Simulation summary

We ran PBEsol on Gd₂B₃C₂ [Cmmm] (uniaxially strained by +0.75% along [001]) and found that its density of states N(E) averaged over approximately E_F ± 0.2 eV is 0.326 states/eV per atom, its spin polarisation near the Fermi level is -6.34 %, its max. atomic spin moment m_s is 6.930 μ_B, its total energy per atom referenced to zero strain is 0.402 meV per atom and its σ_uniaxial (tensile > 0) is 1.514 GPa.
We ran r²SCAN on Ni₃Te₄ [R-3m] (at p = 10 GPa) and found that its density of states N(E) averaged over approximately E_F ± 0.2 eV is 0.628 states/eV per atom.